First-principles data

Mg3CdZn4O8 [No. 6] by PBEsol -> volume 12 A^3/atom
Ti2NbVSi8 [No. 21] by LAK -> density of electronic states g(E) within roughly 0.4 eV on either side of the Fermi level 0.286 states/eV per atom
Cu2MoS4, sheet by PBEsol -> IP 5.7 eV
MgNi6Ge6 [No. 191] by PBE -> computed band gap on the k-point mesh, which may exceed the true gap (0 if below 0.1 eV) 0.00 eV